With DFT-r2SCAN, we obtain for an O atom (bonded to 1 In, 1 Ga and 1 Zn; 3.60 Å from the defect) at interstitial H (charge +1; as a hydroxyl; nearest metals Ga at 2.4 Å, Zn at 2.5 Å, Zn at 2.7 Å, Zn at 2.7 Å and Zn at 3.2 Å) in a-InGaZnO₄ at a low density of 4.75 g/cm³ (remark: such values missed their lab check; a learned potential made the glass) a C_Q (e²qQ/h) of ¹⁷O of 4.28 MHz and an asymmetry η_Q of the quadrupole coupling tensor of 0.28.